Calculated properties

According to LDA, Ag on 3-plane MgS on InP(110) has an electron SBH of 0.983 eV and an interfacial separation energy of 1.34 J m-2.